First-principles data

[HSE06 hybrid DFT] triclinic C₁₆H₂₀Mo₆N₆O₂₂Zn in P1̄: calculated monolayer bandgap Eg = 3.80 eV
[HSE06 hybrid DFT] monoclinic FeSb₂Se₄ in C2/m: calculated monolayer bandgap Eg = 1.83 eV